Computed values

| formula | space group | case | method | remark | result |
|---|---|---|---|---|---|
| Ga6As2SbP3 | Cm | - | PBE+D3 | - | hole mass (harmonic mean over directions) 0.172 m_e |
| alpha-platinum dioxide | P-3m1 | - | rev-vdW-DF2 | - | hole mass (harmonic mean over directions) 2.329 m_e |
| MgO5SnTi | Cmc2_1 | - | LDA | doubtful | hole mass (harmonic mean over directions) 1.662 m_e |
| BaCa3Ti4O12 | Im-3m | - | PBEsol+U | doubtful | hole mass (harmonic mean over directions) 1.119 m_e |
| In3Se2S | Cm | - | PBE+D3(BJ) | - | hole mass (harmonic mean over directions) 0.175 m_e |
| Al3P2As | Imm2 | - | LDA | - | hole mass (harmonic mean over directions) 0.308 m_e; shear modulus (Hill average) 44.88 GPa; Young's modulus (Hill average) 114.4 GPa |
| O6Si2Zr | C222 | - | r2SCAN | doubtful | hole mass (harmonic mean over directions) 1.931 m_e |
| Zn3CdTeSe2S | Cm | - | PBEsol | - | hole mass (harmonic mean over directions) 0.220 m_e; energy of mixing from Zn4TeSe2S and Cd4TeSe2S in the P-42m structure 11.29 meV/atom |
| Cd6SeTe5 | Cm | - | PBEsol | - | hole mass (harmonic mean over directions) 0.159 m_e |
| BaCaHfO6Sn | I-4 | - | r2SCAN+D3(BJ)-ATM | doubtful | hole mass (harmonic mean over directions) 1.609 m_e |
| Br2ClCs2I3Sn | Fmm2 | - | PBE | doubtful | hole mass (harmonic mean over directions) 0.840 m_e |
| GeSb2SeTe3 | R3m | 2D sheet, 1L | rev-vdW-DF2 | doubtful: the gap is so narrow that the bands may be inverted | hole mass (harmonic mean over directions) 0.333 m_e |
| Al6As2PSb3 | Cm | - | PBE | - | hole mass (harmonic mean over directions) 0.198 m_e; shear modulus (Hill average) 34.00 GPa; Young's modulus (Hill average) 85.28 GPa; highest zone-centre vibration of the computed cell 385.5 cm⁻¹; energy of mixing from Al2AsSb and Al2PSb in the R3m structure -0.445 meV/atom; Poisson's ratio (Hill average) 0.254 |
| As4S3Se3 | Cm | 2D sheet, 1L | PBE+D3(BJ) | - | hole mass (harmonic mean over directions) 0.423 m_e |
| TiSiN2O | P21 | - | r2SCAN+D3(BJ)-ATM | doubtful | hole mass (harmonic mean over directions) 3.208 m_e |
| Y2TaNbO8 | C2 | - | PBE | - | hole mass (harmonic mean over directions) 1.832 m_e |
| thallium fluoride-I | P4/nmm | - | GLLB-SC | doubtful | hole mass (harmonic mean over directions) 2.108 m_e |
| Br4CdCl2Ge | - | 2D sheet | r2SCAN | doubtful | hole mass (harmonic mean over directions) 2.125 m_e |
| InO7Si2Y | C2 | - | revPBE | - | hole mass (harmonic mean over directions) 2.515 m_e |
| AsB4P2Sb | Pmm2 | - | PBEsol | - | hole mass (harmonic mean over directions) 0.264 m_e |
| InN3ScY | Imm2 | - | PBE | doubtful | hole mass (harmonic mean over directions) 0.640 m_e |
| magnesium metasilicate ilmenite | - | - | revPBE+D3(BJ) | doubtful: the cell isn't fully relaxed | hole mass (harmonic mean over directions) 2.272 m_e |
| Ge2PbSiN4O2 | P1 | - | mBJ | doubtful | hole mass (harmonic mean over directions) 2.507 m_e |
| MoS3SeW | Cm | 2D sheet, 1L | vdW-DF-cx | doubtful | hole mass (harmonic mean over directions) 0.535 m_e |
| epsilon-indium monoselenide | - | 2D sheet, 2 ML | PBE+D3(BJ) | doubtful | hole mass (harmonic mean over directions) 2.275 m_e |
| Br8CdLi3Na3 | C2/m | - | PBE+D3(BJ) | doubtful | hole mass (harmonic mean over directions) 1.481 m_e |
| Mg2CdZnO4 | Cm | - | PBE | doubtful | hole mass (harmonic mean over directions) 0.780 m_e |
| β-gallium selenide | P6_3/mmc | 2D sheet, 2 ML | LDA | - | hole mass (harmonic mean over directions) 2.154 m_e |
| Pb5S4Se | C2/m | - | RPBE | doubtful | hole mass (harmonic mean over directions) 0.152 m_e |
| Ga2In2SSe3 | Cm | - | PBE+rVV10L | - | hole mass (harmonic mean over directions) 0.205 m_e |
| Cd4MgS4Te | I-4m2 | - | PBE | doubtful | hole mass (harmonic mean over directions) 0.580 m_e |
| beta-gallium(II) sulfide | - | 2D sheet, 2 ML | revPBE+D3(BJ) | - | hole mass (harmonic mean over directions) 4.221 m_e |